Simulation summary

* tetragonal Mo5Si3, 2 GPa: r2SCAN unit-cell parameter a 9.627 angstrom, c 4.881 angstrom, volumetric mass density 8.281 g/cm^3, average nearest-neighbour interatomic distance 2.501 angstrom, shortest bond length from Si to its first coordination sphere 2.441 angstrom, maximum first-shell Si–neighbour separation r_max 2.795 angstrom [expt.: Mo5Si3 (D8m, I4/mcm) at ambient pressure: density 8.2 g/cm³; Mo5Si3 (W5Si3 type, I4/mcm) at ambient pressure: a = 9.62, c = 4.9 Å]
* Cr2N (No. 136): PBEsol+DMFT max. long-lived d moment (PM state) 0.605 Bohr magnetons, largest unscreened (instantaneous) d-shell local moment 2.092 Bohr magnetons, quasiparticle mass enhancement 1.690
* Cl (No. 139): vdW-DF2 density of states N(E) averaged over approximately EF ± 0.2 eV 0.548 states/eV per atom, average vF 9.533 10⁵ m/s
* Si4CSn2Ge (P1), Cm order with 67% unlike pairs: HISS (remark: doubtful: it includes the strain energy of another functional's geometry) relative energy vs. the Cm ordering with 100% heteroatomic pairs 0.896 meV per atom